First-principles data

When layered perovskite Sr2RuO4 (+0.75% shear deformation between [100] and [001]) is calculated with DFT-PBE, the mean nearest-neighbour (NN) spacing is 2.132 angstrom, the shortest Ru–X distance (X in the first shell) is 1.942 angstrom and the first-shell Ru bond distance (max.) is 2.096 angstrom.
We ran DFT-PBEsol on orthorhombic CdZnGeO4 (Imma, orthorhombic) (at the lattice parameters of CdZnSiO4) and found that its mean nearest-neighbour (NN) spacing is 1.940 angstrom and its average nearest-neighbor distance at the 6-coordinate Ge site is 1.931 angstrom.
We ran PBE+D3(BJ) on trigonal NbSn2S6 (P-3m1, trigonal) (at the lattice parameters of VSn2S6) and found that its mean nearest-neighbour (NN) spacing is 2.534 angstrom and its average nearest-neighbor distance at the 6-coordinate Nb site is 2.509 angstrom.
When rhombohedral Ba2ZrTiO6 (R-3m, rhombohedral) (at the lattice parameters of Pb2ZrTiO6) is calculated with DFT-PBEsol, the mean nearest-neighbour (NN) spacing is 2.158 angstrom and the average nearest-neighbor distance at the 3-coordinate Ba site is 2.852 angstrom.
We ran DFT-PBEsol on orthorhombic Sn3SiO8 (Pmmm, orthorhombic) (at the lattice parameters of Sn3GeO8) and found that its mean nearest-neighbour (NN) spacing is 1.974 angstrom and its average nearest-neighbor distance at the 6-coordinate Si site is 1.927 angstrom.
When orthorhombic TaWMo2Se8 (Pmm2, orthorhombic) (+3% biaxial (010) strain at constant perpendicular cell length) is calculated with PBE+D3(BJ), the mean nearest-neighbour (NN) spacing is 2.562 angstrom, the shortest Ta–X distance (X in the first shell) is 2.586 angstrom and the first-shell Ta bond distance (max.) is 2.593 angstrom.
When tetragonal BiVSi2S2 (P4mm, tetragonal) (at the lattice parameters of ScVSi2S2) is calculated with DFT-PBE, the mean nearest-neighbour (NN) spacing is 2.460 angstrom and the average nearest-neighbor distance at the 9-coordinate Bi site is 2.848 angstrom.
When an isolated sheet of In2Te3 (ε_biax = +2.25% in plane) is calculated with DFT (LDA), the mean nearest-neighbour (NN) spacing is 2.904 angstrom, the thickness between the outermost atoms is 6.804 angstrom, the shortest Te–X distance (X in the first shell) is 2.850 angstrom and the first-shell Te bond distance (max.) is 3.120 angstrom.
We ran DFT-PBE on Ba2TiTaO6 (P4/mmm) (+2% biaxial strain in the (001) plane, other dimensions held) and found that its mean nearest-neighbour (NN) spacing is 2.211 angstrom, its shortest Ta–X distance (X in the first shell) is 2.010 angstrom and its first-shell Ta bond distance (max.) is 2.080 angstrom.
When W4S7Se (Pm) (-2.4% biaxial strain in the (001) plane, other dimensions held) is calculated with PBE+D3(BJ), the mean nearest-neighbour (NN) spacing is 2.402 angstrom, the shortest W–X distance (X in the first shell) is 2.388 angstrom and the first-shell W bond distance (max.) is 2.518 angstrom.
We ran DFT-r2SCAN on monoclinic Rb2NaAgTi2O6 (C2, monoclinic) (+2.25% shear deformation between [001] and [010]) and found that its mean nearest-neighbour (NN) spacing is 2.088 angstrom, its shortest O–X distance (X in the first shell) is 1.758 angstrom and its first-shell O bond distance (max.) is 1.998 angstrom.
We ran DFT-PBE on tetragonal Ca2Cu6P5 (I4/mmm, tetragonal) (+2% biaxial (001) strain at constant perpendicular cell length) and found that its mean nearest-neighbour (NN) spacing is 2.478 angstrom, its shortest Ca–X distance (X in the first shell) is 3.087 angstrom and its first-shell Ca bond distance (max.) is 3.229 angstrom.
When tetragonal Mn2FePt (P4/mmm, tetragonal) (at the lattice parameters of Mn2FeNi) is calculated with DFT-PBE, the mean nearest-neighbour (NN) spacing is 2.460 angstrom and the average nearest-neighbor distance at the 8-coordinate Pt site is 2.587 angstrom.
When orthorhombic MoZrV2Si4 (Pmm2, orthorhombic) (at the lattice parameters of HfZrV2Si4) is calculated with DFT-r2SCAN, the mean nearest-neighbour (NN) spacing is 2.558 angstrom and the average nearest-neighbor distance at the 12-coordinate Mo site is 2.833 angstrom.
When orthorhombic CrAlO2Cl2 (Pmm2, orthorhombic) (uniaxial strain ∥ [010]: +3%, transverse dimensions constant) is calculated with rev-vdW-DF2, the mean nearest-neighbour (NN) spacing is 2.087 angstrom, the shortest Cl–X distance (X in the first shell) is 2.317 angstrom and the first-shell Cl bond distance (max.) is 2.318 angstrom.
When rhombohedral HfWCSi (R3m, rhombohedral) (-3% biaxial (0001) strain at constant perpendicular cell length) is calculated with DFT-PBEsol, the mean nearest-neighbour (NN) spacing is 2.243 angstrom, the shortest W–X distance (X in the first shell) is 2.101 angstrom and the first-shell W bond distance (max.) is 2.101 angstrom.